Computed values

compound  symmetry  system  functional  remark  calculated band gap [eV]
LiFeN  #186  -0.75% axial strain in the [0001] direction  GGA-PBEsol  doubtful: the gap is so narrow that the bands may be crossed or inverted  0.13
grattarolaite (Fe3PO7)  #160  -2.25% isotropic strain within the (0001) plane  HSEsol  not the ground state  3.19